DFT results

Al4Ti8C3O (P-3m1); r2SCAN (remark: metallic, and in good metals electrons carry most of the heat); Pugh's ductility index (B/G) 1.27; longitudinal elastic wave velocity (v_l) 8.64 km s⁻¹; v_t 5.35 km s⁻¹; Debye velocity 5.90 km s⁻¹; Θ_D 736 K; minimal lattice thermal conductivity (k_min) 1.9 W/mK
Ruddlesden-Popper CdRb2Cl4; r²SCAN+rVV10; Pugh's ductility index (B/G) 2.66; longitudinal elastic wave velocity (v_l) 3.39 km s⁻¹; v_t 1.70 km s⁻¹; Debye velocity 1.90 km s⁻¹; Θ_D 181 K; minimal lattice thermal conductivity (k_min) 0.38 W/mK
Al5InSr3Ba2 (P-6m2); r2SCAN (remark: metallic, and in good metals electrons carry most of the heat); Pugh's ductility index (B/G) 1.84; longitudinal elastic wave velocity (v_l) 3.75 km s⁻¹; v_t 2.10 km s⁻¹; Debye velocity 2.34 km s⁻¹; Θ_D 222 K; minimal lattice thermal conductivity (k_min) 0.45 W/mK
BiSb2Te3 (P-3m1); r²SCAN+rVV10 (remark: metallic, and in good metals electrons carry most of the heat); Pugh's ductility index (B/G) 1.57; longitudinal elastic wave velocity (v_l) 2.95 km s⁻¹; v_t 1.73 km s⁻¹; Debye velocity 1.92 km s⁻¹; Θ_D 178 K; minimal lattice thermal conductivity (k_min) 0.35 W/mK